Relaxed structures from a DFT study of the ligand transfer F* + SiCl3(CH3) → Cl* + SiFCl2(CH3), which hands Cl to a top Al atom (originally bonded to 2 O and 2 F) on amorphous Al2O3 with 7.2 F per nm²

They can include metastable forms and reference structures, such as a clean host or a free molecule. Learned potentials proposed many of the starting structures, and made any amorphous part.

A slab (Al36CCl3F8H9O53Si), relaxed in r2SCAN+rVV10 with the first 52 atoms held:
111
Lattice="10.3634 0 0 -0.0736 10.699 0 0 0 27.5" pbc="T T F"
H 0.559 4.656 6
H 9.607 0.713 6.199
H 5.632 10.403 6.731
O 0.467 5.129 6.829
O 9.748 10.666 6.761
H 9.216 6.821 7.071
O 5.081 10.394 7.52
H 5.85 3.325 7.611
H 1.074 0.032 7.696
O 8.667 6.339 7.703
O 9.895 2.857 7.856
O 7.309 9.059 7.923
O 7.394 1.112 8.008
O 5.21 2.731 8.013
O 2.407 3.369 8.13
Al 9.449 4.684 8.081
Al 1.776 5.05 8.104
O 2.843 6.349 8.106
Al 8.641 10.293 8.097
O 1.708 0.529 8.281
Al 1.059 2.227 8.485
Al 5.694 1.061 8.626
O 7.882 4.029 8.639
O 9.609 8.793 8.656
Al 8.473 2.212 8.85
Al 5.698 9.097 8.78
Al 8.071 7.672 8.858
O 3.776 9.044 9.201
Al 3.864 3.176 9.336
O 0.419 4.942 9.326
O 9.387 0.712 9.424
Al 3.141 7.388 9.432
O 4.031 1.361 9.509
O 6.329 7.542 9.528
Al 2.936 10.63 9.5
O 5.972 10.427 9.972
Al 6.879 4.149 10.114
O 0.801 2.328 10.245
O 5.134 4.168 10.174
Al 10.305 8.272 10.16
O 1.593 7.613 10.329
O 9.011 7.104 10.36
O 7.605 2.534 10.503
O 2.728 4.054 10.619
Al 0.226 0.58 10.739
O 4.096 6.629 10.674
Al 0.954 4.024 10.781
O 1.936 10.629 10.955
O 7.274 5.504 11.122
Al 5.875 6.843 11.183
O 9.971 9.604 11.252
Al 4.009 4.947 11.604
Al 5.913 10.118 11.646
Al 8.882 5.895 11.701
O 10.037 4.498 11.91
Al 1.994 7.341 12.036
Al 8.094 1.859 12.081
O 9.798 1.279 12.245
O 6.331 8.451 12.195
O 2.377 5.748 12.424
O 6.96 0.58 12.541
O 5.287 5.869 12.572
O 4.44 10.576 12.569
O 0.328 7.506 12.711
Al 2.597 10.448 12.687
Al 10.047 9.187 12.937
O 2.828 8.55 13.038
O 2.337 1.528 13.238
O 8.039 3.176 13.242
O 3.721 3.94 13.169
O 8.714 5.893 13.533
Al 0.59 1.262 13.646
O 0.938 10.228 13.562
Al 9.615 4.157 13.763
Al 5.53 0.523 13.929
Al 7.026 8.542 13.89
O 8.753 8.643 13.913
Al 2.454 4.945 14.03
O 5.484 2.268 14.091
Al 3.648 2.439 14.085
Al 5.229 5.908 14.282
Al 10.185 6.784 14.308
O 0.704 5.212 14.387
O -0.003 2.629 14.541
Al 6.922 3.133 14.635
Al 2.903 7.915 14.71
O 3.54 6.257 14.793
O 6.506 7.114 14.753
O 6.521 10.058 14.775
F 3.985 0.739 14.942
O 6.237 4.697 15.049
F 9.488 0.252 15.216
F 1.2 7.718 15.162
F 2.738 3.463 15.26
Al 7.715 5.8 15.253
O 8.663 4.254 15.474
O 7.668 1.881 15.743
F 3.726 8.912 15.717
Al 7.864 0.108 15.802
F 9.168 6.805 15.78
Al 9.292 2.675 15.972
F 7.247 6.024 17.164
F 9.99 2.465 17.446
Cl 7.822 9.839 17.663
H 10.032 5.042 18.038
H 9.822 6.733 18.566
Si 7.732 5.518 18.654
Cl 7.069 3.612 18.755
C 9.542 5.696 18.761
H 9.881 5.417 19.759
Cl 6.706 6.698 19.924

A slab (Al36CCl3F8H9O53Si), relaxed in r2SCAN+rVV10 with the first 52 atoms held:
111
Lattice="10.3634 0 0 -0.0736 10.699 0 0 0 27.5" pbc="T T F"
H 0.559 4.656 6
H 9.607 0.713 6.199
H 5.632 10.403 6.731
O 0.467 5.129 6.829
O 9.748 10.666 6.761
H 9.216 6.821 7.071
O 5.081 10.394 7.52
H 5.85 3.325 7.611
H 1.074 0.032 7.696
O 8.667 6.339 7.703
O 9.895 2.857 7.856
O 7.309 9.059 7.923
O 7.394 1.112 8.008
O 5.21 2.731 8.013
O 2.407 3.369 8.13
Al 9.449 4.684 8.081
Al 1.776 5.05 8.104
O 2.843 6.349 8.106
Al 8.641 10.293 8.097
O 1.708 0.529 8.281
Al 1.059 2.227 8.485
Al 5.694 1.061 8.626
O 7.882 4.029 8.639
O 9.609 8.793 8.656
Al 8.473 2.212 8.85
Al 5.698 9.097 8.78
Al 8.071 7.672 8.858
O 3.776 9.044 9.201
Al 3.864 3.176 9.336
O 0.419 4.942 9.326
O 9.387 0.712 9.424
Al 3.141 7.388 9.432
O 4.031 1.361 9.509
O 6.329 7.542 9.528
Al 2.936 10.63 9.5
O 5.972 10.427 9.972
Al 6.879 4.149 10.114
O 0.801 2.328 10.245
O 5.134 4.168 10.174
Al 10.305 8.272 10.16
O 1.593 7.613 10.329
O 9.011 7.104 10.36
O 7.605 2.534 10.503
O 2.728 4.054 10.619
Al 0.226 0.58 10.739
O 4.096 6.629 10.674
Al 0.954 4.024 10.781
O 1.936 10.629 10.955
O 7.274 5.504 11.122
Al 5.875 6.843 11.183
O 9.971 9.604 11.252
Al 4.009 4.947 11.604
Al 5.916 10.111 11.646
Al 8.882 5.895 11.703
O 10.037 4.496 11.91
Al 1.986 7.343 12.037
Al 8.093 1.855 12.078
O 9.801 1.284 12.239
O 6.335 8.447 12.2
O 2.375 5.751 12.424
O 6.965 0.572 12.539
O 5.288 5.87 12.574
O 4.442 10.568 12.568
O 0.323 7.508 12.713
Al 2.599 10.444 12.686
Al 10.045 9.19 12.94
O 2.817 8.554 13.04
O 2.35 1.529 13.22
O 8.039 3.173 13.235
O 3.716 3.946 13.167
O 8.711 5.89 13.534
Al 0.609 1.278 13.621
O 0.928 10.241 13.571
Al 9.612 4.157 13.766
Al 5.533 0.525 13.921
Al 7.029 8.542 13.901
O 8.756 8.645 13.92
Al 2.45 4.949 14.03
O 5.483 2.272 14.058
Al 3.652 2.443 14.075
Al 5.229 5.915 14.284
Al 10.177 6.786 14.313
O 0.7 5.211 14.386
O -0.004 2.615 14.538
Al 6.913 3.138 14.619
Al 2.895 7.918 14.713
O 3.538 6.261 14.793
O 6.51 7.111 14.765
O 6.512 10.057 14.78
F 3.99 0.753 14.942
O 6.228 4.695 15.054
F 1.194 7.718 15.162
F 9.448 0.258 15.329
F 2.739 3.458 15.255
Al 7.717 5.788 15.266
O 8.658 4.234 15.462
O 7.621 1.892 15.746
F 3.721 8.921 15.711
F 9.157 6.798 15.782
Al 7.806 0.12 15.857
Al 9.275 2.64 15.955
F 7.252 5.959 17.186
F 9.883 2.42 17.468
Cl 7.658 9.91 17.743
H 7.911 3.16 18.524
H 6.182 3.603 18.588
Si 7.604 5.57 18.748
C 7.174 3.814 18.993
Cl 9.561 5.978 18.974
Cl 6.459 6.837 19.818
H 7.161 3.589 20.061
